Computed values

We ran a learned potential, harmonic, on a structure that the potential relaxed and DFT didn't on orthorhombic CoNi5Si3 (Amm2, #38) and found that its MLIP-predicted lowest ω_opt(Γ) (< 0 if imaginary) is 145 cm⁻¹, its ω_max(Γ) (MLIP, no LO-TO splitting) is 418 cm⁻¹, its lowest cell-doubling zone-boundary phonon frequency (MLIP, imaginary modes shown as negative) is 87 cm⁻¹, its MLIP minimum phonon frequency ω_min (negative if imaginary, otherwise 0) is 0 cm⁻¹, its highest phonon wavenumber calculated with a machine-learning force field is 428 cm⁻¹ and its mean phonon frequency ⟨ω⟩ (MLIP) is 242 cm⁻¹.
We ran PET-MAD, harmonic, on a structure that the potential relaxed and DFT didn't on triclinic Zr2O4(CO2) (P-1, #2) and found that its MLIP-predicted lowest ω_opt(Γ) (< 0 if imaginary) is 11 cm⁻¹, its ω_max(Γ) (MLIP, no LO-TO splitting) is 2339 cm⁻¹, its lowest cell-doubling zone-boundary phonon frequency (MLIP, imaginary modes shown as negative) is -21 cm⁻¹, its MLIP minimum phonon frequency ω_min (negative if imaginary, otherwise 0) is -21 cm⁻¹ and its highest phonon wavenumber calculated with a machine-learning force field is 2339 cm⁻¹.
When orthorhombic AgAu5Se3 (Imma, #74) is calculated with PET-MAD, harmonic, on a structure that the potential relaxed and DFT didn't, the MLIP-predicted lowest ω_opt(Γ) (< 0 if imaginary) is 35 cm⁻¹, the ω_max(Γ) (MLIP, no LO-TO splitting) is 231 cm⁻¹, the lowest cell-doubling zone-boundary phonon frequency (MLIP, imaginary modes shown as negative) is 31 cm⁻¹, the MLIP minimum phonon frequency ω_min (negative if imaginary, otherwise 0) is 0 cm⁻¹, the highest phonon wavenumber calculated with a machine-learning force field is 231 cm⁻¹ and the mean phonon frequency ⟨ω⟩ (MLIP) is 112 cm⁻¹.
When LaYGa2O6 (C2/c) is calculated with PET-MAD, harmonic, on a structure that the potential relaxed and DFT didn't, the MLIP-predicted lowest ω_opt(Γ) (< 0 if imaginary) is 51 cm⁻¹, the ω_max(Γ) (MLIP, no LO-TO splitting) is 733 cm⁻¹, the lowest cell-doubling zone-boundary phonon frequency (MLIP, imaginary modes shown as negative) is 50 cm⁻¹, the MLIP minimum phonon frequency ω_min (negative if imaginary, otherwise 0) is 0 cm⁻¹, the highest phonon wavenumber calculated with a machine-learning force field is 763 cm⁻¹ and the mean phonon frequency ⟨ω⟩ (MLIP) is 331 cm⁻¹.
When Ba2InF7 (P21/c) is calculated with PET-MAD, harmonic, on a structure that the potential relaxed and DFT didn't, the MLIP-predicted lowest ω_opt(Γ) (< 0 if imaginary) is 52 cm⁻¹, the ω_max(Γ) (MLIP, no LO-TO splitting) is 452 cm⁻¹, the lowest cell-doubling zone-boundary phonon frequency (MLIP, imaginary modes shown as negative) is 30 cm⁻¹, the MLIP minimum phonon frequency ω_min (negative if imaginary, otherwise 0) is 0 cm⁻¹, the highest phonon wavenumber calculated with a machine-learning force field is 467 cm⁻¹ and the mean phonon frequency ⟨ω⟩ (MLIP) is 220 cm⁻¹.
We ran PET-OMat, harmonic, on a structure that the potential relaxed and DFT didn't on trigonal Ti8Si (P-3m1, #164) and found that its MLIP-predicted lowest ω_opt(Γ) (< 0 if imaginary) is 17 cm⁻¹, its ω_max(Γ) (MLIP, no LO-TO splitting) is 363 cm⁻¹, its lowest cell-doubling zone-boundary phonon frequency (MLIP, imaginary modes shown as negative) is 8 cm⁻¹, its MLIP minimum phonon frequency ω_min (negative if imaginary, otherwise 0) is 0 cm⁻¹, its highest phonon wavenumber calculated with a machine-learning force field is 363 cm⁻¹ and its mean phonon frequency ⟨ω⟩ (MLIP) is 196 cm⁻¹.
We ran PET-MAD, harmonic, on a structure that the potential relaxed and DFT didn't on orthorhombic Zr3BN5 (Pbam, #55) and found that its MLIP-predicted lowest ω_opt(Γ) (< 0 if imaginary) is 24 cm⁻¹, its ω_max(Γ) (MLIP, no LO-TO splitting) is 1093 cm⁻¹, its lowest cell-doubling zone-boundary phonon frequency (MLIP, imaginary modes shown as negative) is 46 cm⁻¹, its MLIP minimum phonon frequency ω_min (negative if imaginary, otherwise 0) is 0 cm⁻¹, its highest phonon wavenumber calculated with a machine-learning force field is 1106 cm⁻¹ and its mean phonon frequency ⟨ω⟩ (MLIP) is 442 cm⁻¹.
When trigonal Na3Os5Pb2 (P-3m1, #164) is calculated with PET-MAD, harmonic, on a structure that the potential relaxed and DFT didn't, the MLIP-predicted lowest ω_opt(Γ) (< 0 if imaginary) is 4 cm⁻¹, the ω_max(Γ) (MLIP, no LO-TO splitting) is 214 cm⁻¹, the lowest cell-doubling zone-boundary phonon frequency (MLIP, imaginary modes shown as negative) is -12 cm⁻¹, the MLIP minimum phonon frequency ω_min (negative if imaginary, otherwise 0) is -12 cm⁻¹ and the highest phonon wavenumber calculated with a machine-learning force field is 214 cm⁻¹.
We ran PET-MAD, harmonic, on a structure that the potential relaxed and DFT didn't on monoclinic CuGa3O5 (P2_1/m, #11) and found that its MLIP-predicted lowest ω_opt(Γ) (< 0 if imaginary) is 27 cm⁻¹, its ω_max(Γ) (MLIP, no LO-TO splitting) is 773 cm⁻¹, its lowest cell-doubling zone-boundary phonon frequency (MLIP, imaginary modes shown as negative) is 13 cm⁻¹, its MLIP minimum phonon frequency ω_min (negative if imaginary, otherwise 0) is 0 cm⁻¹, its highest phonon wavenumber calculated with a machine-learning force field is 795 cm⁻¹ and its mean phonon frequency ⟨ω⟩ (MLIP) is 369 cm⁻¹.
When ZnHfO3 (Pc) is calculated with PET-MAD, harmonic, on a structure that the potential relaxed and DFT didn't, the MLIP-predicted lowest ω_opt(Γ) (< 0 if imaginary) is 27 cm⁻¹, the ω_max(Γ) (MLIP, no LO-TO splitting) is 781 cm⁻¹, the lowest cell-doubling zone-boundary phonon frequency (MLIP, imaginary modes shown as negative) is 12 cm⁻¹, the MLIP minimum phonon frequency ω_min (negative if imaginary, otherwise 0) is 0 cm⁻¹, the highest phonon wavenumber calculated with a machine-learning force field is 781 cm⁻¹ and the mean phonon frequency ⟨ω⟩ (MLIP) is 348 cm⁻¹.
When CuHfVO5 (C2/m) is calculated with PET-MAD, harmonic, on a structure that the potential relaxed and DFT didn't, the MLIP-predicted lowest ω_opt(Γ) (< 0 if imaginary) is -36 cm⁻¹, the ω_max(Γ) (MLIP, no LO-TO splitting) is 903 cm⁻¹, the lowest cell-doubling zone-boundary phonon frequency (MLIP, imaginary modes shown as negative) is -39 cm⁻¹, the MLIP minimum phonon frequency ω_min (negative if imaginary, otherwise 0) is -39 cm⁻¹ and the highest phonon wavenumber calculated with a machine-learning force field is 935 cm⁻¹.
We ran PET-MAD, harmonic, on a structure that the potential relaxed and DFT didn't on monoclinic calcium zirconium selenide (CaZrSe3) (P2/m, #10) and found that its MLIP-predicted lowest ω_opt(Γ) (< 0 if imaginary) is 9 cm⁻¹, its ω_max(Γ) (MLIP, no LO-TO splitting) is 267 cm⁻¹, its lowest cell-doubling zone-boundary phonon frequency (MLIP, imaginary modes shown as negative) is 3 cm⁻¹, its MLIP minimum phonon frequency ω_min (negative if imaginary, otherwise 0) is 0 cm⁻¹, its highest phonon wavenumber calculated with a machine-learning force field is 276 cm⁻¹ and its mean phonon frequency ⟨ω⟩ (MLIP) is 145 cm⁻¹.